DFT results

Calculations on Ge(100)-(2×1), with one Cl on each dimer atom, after replacing 1.6 Cl per nm² by F (1.28 nm² cell) with rev-vdW-DF2//r2SCAN+rVV10 (remark: r2SCAN+rVV10 missed its lab check on level shifts) yield a change in vacuum level on surface modification, aligned to the potential in the slab interior of 0.14 eV.
With RPBE//r2SCAN+rVV10, we obtain for initially bare tetragonal SrTiO3(001), TiO2-ended, after adsorbing 7.4 HCl per nm² (1.21 nm² cell) (remark: a rebuilt layer, which a real surface needn't reach) a change in vacuum level on surface modification, aligned to the potential in the slab interior of 0.99 eV.
With r2SCAN+rVV10, we obtain for initially bare GaN(10-10), after adsorbing 12.2 Cl per nm² (0.99 nm² cell) (remark: a rebuilt layer, which a real surface needn't reach) a change in vacuum level on surface modification, aligned to the potential in the slab interior of 1.78 eV.